1. rhombohedral LaNa2O6I in #148, +2% equibiaxial strain in (11-20): r2SCAN energy relative to the unstrained structure 5.768 meV per atom, average of the two in-plane principal stresses (tension taken as positive) 3.215 GPa
2. tetragonal PbHfO4 in #113: r2SCAN lowest zone-center optical phonon frequency (negative if imaginary) 77.02 1/cm, mean κ_lat (T = 300 K) 16.17 W/(m K), κ_lat ⊥ c at room temperature 15.69 W/(m K), lattice thermal conductivity κL along c at room temperature 17.14 W/(m K), orientation-averaged phonon thermal conductivity at room temperature for isotopically pure material 16.23 W/(m K)
3. cubic PdScP in #216: PBEsol lowest zone-center optical phonon frequency (negative if imaginary) 229.3 1/cm, optical anisotropy Δn (ne − no) 0.000
4. hexagonal Ti2SiC in #194: PBEsol ΔEf -0.90 eV/atom